Calculated properties

hexagonal LiPd(0001) with a monoclinic Pt6Si5(001) overlayer; r2SCAN+rVV10; ideal work of separation: 3.47 J m⁻²; minimum interfacial distance: 2.30 Å; Φ(Pt6Si5) − Φ(LiPd): -0.232 eV
R-3m Sb2Te2Se(0001) on Fm-3m CdF2(111); r2SCAN+rVV10; ideal work of separation: 0.338 J m⁻²; minimum interfacial distance: 3.00 Å; potential step due to the interface dipole: -0.683 eV
orthorhombic RbO(011) on a monoclinic Al2O3(100) substrate; r2SCAN+rVV10 with HSE06 band edges; hole barrier from RbO into Al2O3: 4.45 eV; electron barrier from Al2O3 into RbO: 1.31 eV
Fm-3m Pt(100) on Pm-3m TiRe(100); r2SCAN+rVV10; ideal work of separation: 5.92 J m⁻²; minimum interfacial distance: 2.50 Å; Φ(Pt) − Φ(TiRe): 2.36 eV
Im-3m Na(110) on I4/mcm Mo5Ge3(101), fit 2; r2SCAN+rVV10; ideal work of separation: 1.39 J m⁻²; minimum interfacial distance: 2.87 Å; Φ(Na) − Φ(Mo5Ge3): -1.54 eV
cubic CdSe(110) with an orthorhombic PdP2O6(010) overlayer; r2SCAN+rVV10; minimum interfacial distance: 2.26 Å
Fm-3m NdSe(100) on F-43m ZnTe(100); r2SCAN+rVV10 (remark: this method failed a lab check: work of separation); ideal work of separation: 0.961 J m⁻²
fcc Rh(111) with a cubic Mo3Si(111) overlayer; r2SCAN+rVV10; ideal work of separation: 5.17 J m⁻²; minimum interfacial distance: 2.47 Å; Φ(Mo3Si) − Φ(Rh): -1.19 eV
cubic CaTe(100) on a cubic Y2Ti2O7(100) substrate; r2SCAN+rVV10 with HSE06 band edges; hole barrier from CaTe into Y2Ti2O7: 1.92 eV; electron barrier from Y2Ti2O7 into CaTe: -0.561 eV
Pm-3m HoHg(111) on R-3 NiTiO3(0001); r2SCAN+rVV10 (remark: this method failed a lab check: work of separation); ideal work of separation: 3.79 J m⁻²
Gd/ZnSe(110) interface; r2SCAN with HSE06 band edges (remark: this method failed a lab check: a barrier's change between two contacts on one III–V crystal; this method failed a lab check: a barrier's change between two nitrides or other such compounds on Si or Ge; 4f levels left out); n-type Schottky barrier height: 0.372 eV; p-type Schottky barrier height: 1.92 eV
wolframite InNbO4(110) on a cubic Dy2O3(110) substrate; r2SCAN+rVV10 with HSE06 band edges (remark: 4f levels left out); hole barrier from InNbO4 into Dy2O3: -0.331 eV; electron barrier from Dy2O3 into InNbO4: -0.954 eV
monoclinic BiVO4(010) with a cubic LiCl(100) overlayer; r2SCAN+rVV10; ideal work of separation: 0.693 J m⁻²; minimum interfacial distance: 2.02 Å; potential step due to the interface dipole: -0.115 eV
MoSe2/GaTe van der Waals heterostructure; HSE06 with r2SCAN's spin-orbit shift; calculated bandgap of GaTe: 2.11 eV; calculated bandgap of MoSe2: 1.79 eV
cubic PrN(100) on a pyrochlore La2Zr2O7(110) substrate; r2SCAN+rVV10 with HSE06 band edges (remark: 4f levels left out); hole barrier from PrN into La2Zr2O7: 2.72 eV; electron barrier from La2Zr2O7 into PrN: -2.41 eV
Al(001) on Al2O3(11−20) (corundum structure); r2SCAN+rVV10 (remark: this method failed a lab check: a work of adhesion's change between two substrates); ideal work of separation: 1.40 J m⁻²; work of adhesion (capped at twice the metal surface energy): 1.40 J m⁻²; contact angle (CA): 80.1 ° [experimental value: Al on Al2O3 (α): work of adhesion 0.9 J/m² (single crystal, liquid metal, approximate value)]
cubic TiN(100) contact on cubic CsHgF3(100); r2SCAN+rVV10 with HSE06 band edges (remark: this method failed a lab check: a barrier's change between two metals on one substrate); n-type Schottky barrier height: 1.05 eV; p-type Schottky barrier height: 1.28 eV
hexagonal BaNiO3(11-20) on a tetragonal Ba2ZrO4(001) substrate; r2SCAN+rVV10 with HSE06 band edges; hole barrier from BaNiO3 into Ba2ZrO4: -1.39 eV; electron barrier from Ba2ZrO4 into BaNiO3: -2.80 eV
rhombohedral BaSiF6(10-10) with a cubic KCl(100) overlayer; r2SCAN+rVV10; ideal work of separation: 0.222 J m⁻²; minimum interfacial distance: 2.67 Å; potential step due to the interface dipole: -0.289 eV
fcc Cu(111) with a fcc Au(111) overlayer; r2SCAN+rVV10; ideal work of separation: 2.87 J m⁻²; minimum interfacial distance: 2.49 Å; Φ(Au) − Φ(Cu): 0.344 eV
Zn(0001) coating on CaO(001); r2SCAN+rVV10 (remark: this method failed a lab check: a work of adhesion's change between two substrates); ideal work of separation: 0.760 J m⁻²; work of adhesion (capped at twice the metal surface energy): 0.763 J m⁻²; contact angle (CA): 71.2 °
P-4m2 InGaP2(112) [zincblende (110)] on Ia-3 Lu2O3(110); r2SCAN+rVV10 with HSE06 band edges; hole barrier from InGaP2 into Lu2O3: 2.06 eV; electron barrier from Lu2O3 into InGaP2: -1.88 eV
spinel ZnAl2S4(111) with a cubic Li2S(111) overlayer; r2SCAN+rVV10; ideal work of separation: 1.14 J m⁻²; minimum interfacial distance: 2.17 Å; potential step due to the interface dipole: -0.996 eV
cubic LaZn(110) contact on cubic C(110); r2SCAN+rVV10 with HSE06 band edges (remark: this method failed a lab check: a barrier's change between two metals on one substrate); n-type Schottky barrier height: 4.18 eV; p-type Schottky barrier height: 1.13 eV
orthorhombic Mo2C(111) contact on cubic RbBr(100); r2SCAN+rVV10 with HSE06 band edges (remark: this method failed a lab check: a barrier's change between two metals on one substrate); n-type Schottky barrier height: 1.01 eV; p-type Schottky barrier height: 4.35 eV
γ-Bi2MoO6(100) with a sulvanite-type Cu3VSe4(110) overlayer; r2SCAN+rVV10; ideal work of separation: 0.696 J m⁻²; minimum interfacial distance: 1.91 Å; potential step due to the interface dipole: 0.398 eV
Al3Sc(111) coating on AlF3(01−12); r2SCAN+rVV10; vertical distance across the interface: 1.87 Å
antiperovskite Sr3BiN(100) on a cubic ZnS(100) substrate, fit 2; r2SCAN+rVV10 with HSE06 band edges; hole barrier from Sr3BiN into ZnS: 2.55 eV; electron barrier from ZnS into Sr3BiN: -0.128 eV
Pm-3m RbGeI3(100) on Fd-3m Ge(110), fit 3; r2SCAN+rVV10 with HSE06 band edges; hole barrier from RbGeI3 into Ge: 0.366 eV; electron barrier from Ge into RbGeI3: 0.0531 eV
cubic MnS(100) with a hexagonal SrAg5(11-21) overlayer; r2SCAN+rVV10 (remark: this method failed a lab check: work of separation); ideal work of separation: 0.861 J m⁻²
Fm-3m SrSe(100) on P42/mnm FeF2(001); r2SCAN+rVV10 with HSE06 band edges; hole barrier from SrSe into FeF2: -0.347 eV; electron barrier from FeF2 into SrSe: -1.12 eV
cubic MgAu(110) contact on rhombohedral KNdTe2(10-14); r2SCAN+rVV10 with HSE06 band edges (remark: this method failed a lab check: a barrier's change between two metals on one substrate; 4f levels left out); n-type Schottky barrier height: 0.526 eV; p-type Schottky barrier height: 1.06 eV